Formula, Symmetry, System, measured, Method, Result
Ca3InSb3, Pnma, -, -, r²SCAN+rVV10, ρ 4.67 g/cm^3; cohesive energy 3.53 eV atom⁻¹
KBH4, "Fm-3m, #225", -, "KBH4 (cubic, Fm-3m): density = 1178 kg/m³ (298 K)", DFT (r2SCAN), ρ 1.15 g/cm^3; formation energy ΔEcp relative to the most competing phases 90 meV/atom; cohesive energy 3.10 eV atom⁻¹
C14 Laves phase KAu2, P63/mmc, -, -, DFT-PBE, ρ 10.11 g/cm^3; formation energy ΔEcp relative to the most competing phases 11 meV/atom; cohesive energy 2.62 eV atom⁻¹; density of states at the Fermi level 0.246 per eV per atom
Ba13Ni2In4, "C2, #5", -, -, DFT (r2SCAN), ρ 4.17 g/cm^3; formation energy ΔEcp relative to the most competing phases 112 meV/atom; cohesive energy 2.57 eV atom⁻¹
NiZrCl6, R-3, -, -, r²SCAN+U, ρ 3.24 g/cm^3
Cs2HBr, "R-3m, #166", -, -, DFT (r2SCAN), ρ 3.53 g/cm^3; formation energy ΔEcp relative to the most competing phases 20 meV/atom; cohesive energy 2.38 eV atom⁻¹
Cs2HfF6, "P-3m1, #164", -, -, DFT-PBE, ρ 4.88 g/cm^3; formation energy ΔEcp relative to the most competing phases -51 meV/atom; cohesive energy 5.09 eV atom⁻¹
NaAg4S2I, "Cm, #8", -, -, r²SCAN+rVV10, ρ 6.08 g/cm^3; formation energy ΔEcp relative to the most competing phases 51 meV/atom; cohesive energy 3.07 eV atom⁻¹
FeCo3Ga, "R3m, #160", -, -, DFT (r2SCAN), ρ 8.70 g/cm^3; formation energy ΔEcp relative to the most competing phases 59 meV/atom; cohesive energy 4.48 eV atom⁻¹; density of states at the Fermi level 0.59 per eV per atom
thortveitite (Sc2Si2O7), C2/m, -, density = 3.39 g/cm³, DFT (r2SCAN), ρ 3.39 g/cm^3; formation energy ΔEcp relative to the most competing phases -31 meV/atom; cohesive energy 6.81 eV atom⁻¹
CuReO4, "I-4, #82", -, CuReO4 (phase not stated): density = 5.7 g/cm³, DFT (r2SCAN), ρ 3.86 g/cm^3; formation energy ΔEcp relative to the most competing phases 37 meV/atom; cohesive energy 5.20 eV atom⁻¹
double perovskite Ba2NiMoO6, -, -, -, DFT (r2SCAN), ρ 6.69 g/cm^3; formation energy ΔEcp relative to the most competing phases -34 meV/atom; cohesive energy 5.66 eV atom⁻¹
Ba2NiRhO6, "R-3m, #166", -, -, r²SCAN+U, ρ 6.59 g/cm^3; formation energy ΔEcp relative to the most competing phases 19 meV/atom
K2Ti2O5, "C2/m, #12", -, -, DFT (r2SCAN), ρ 3.01 g/cm^3; formation energy ΔEcp relative to the most competing phases 0 meV/atom; cohesive energy 5.72 eV atom⁻¹
Cs2AuSn, "F-43m, #216", ISPIN = 1, -, DFT (r2SCAN), ρ 4.60 g/cm^3; cohesive energy 2.30 eV atom⁻¹
UPd2Sn, "I4/mmm, #139", -, -, DFT (r2SCAN), ρ 11.77 g/cm^3; formation energy ΔEcp relative to the most competing phases 15 meV/atom; cohesive energy 4.80 eV atom⁻¹; density of states at the Fermi level 0.95 per eV per atom
LiLaPtSn, "P63mc, #186", -, -, DFT-PBE, ρ 8.49 g/cm^3; cohesive energy 4.43 eV atom⁻¹; density of states at the Fermi level 0.54 per eV per atom
α-Mg2C3, -, -, density = 2.21 g/cm³ (X-ray density), DFT (r2SCAN), ρ 2.24 g/cm^3; formation energy ΔEcp relative to the most competing phases 59 meV/atom; cohesive energy 5.19 eV atom⁻¹
NaMnFeF6, "P321, #150", -, -, r²SCAN+U, ρ 3.50 g/cm^3; formation energy ΔEcp relative to the most competing phases -9 meV/atom
CaFe2O4, "I-4, #82", -, CaFe2O4 (Pnma): density = 4.68 g/cm³, r²SCAN+U, ρ 3.36 g/cm^3
Ca9Mn7Tc16O48, R3, -, -, DFT (r2SCAN), ρ 5.59 g/cm^3; cohesive energy 5.58 eV atom⁻¹
CeHfF7, "P21, #4", -, -, DFT (r2SCAN), ρ 4.91 g/cm^3; formation energy ΔEcp relative to the most competing phases 23 meV/atom; cohesive energy 6.04 eV atom⁻¹
KPbPS4, "Pnma, #62", -, "KPbPS4 (orthorhombic): density = 3.665 g/cm³ (single crystal, calculated from lattice parameters, X-ray)", r²SCAN+rVV10, ρ 3.77 g/cm^3; formation energy ΔEcp relative to the most competing phases -30 meV/atom; cohesive energy 3.66 eV atom⁻¹
ST12 Si, -, -, "Si (Fd-3m): density = 2329 kg/m³ (293 K), cohesive energy = 450 kJ/mol, or 4.66 eV per atom (enthalpy of sublimation)", DFT-PBE, ρ 2.54 g/cm^3; formation energy ΔEcp relative to the most competing phases 165 meV/atom; cohesive energy 4.39 eV atom⁻¹